Calculated properties

AgSbS in #12 by PET-MAD-S 1.6+D3(BJ) (machine-learned potential) => volume 23.7 Å³/atom
SnCdTl₂Te₃Se in #8 by r2SCAN => calculated VBM–CBM gap 0.00 eV
HfZr3P4 in Pm-3m by HSE06 => incompressibility 148 GPa
Sc2CrAuC in P4/mmm, at 4 GPa by LDA => DOS within ~0.2 eV of EF 0.778 states/eV per atom, electron spin polarization in an energy window around EF -8.30 %, maximum local spin moment 1.523 μB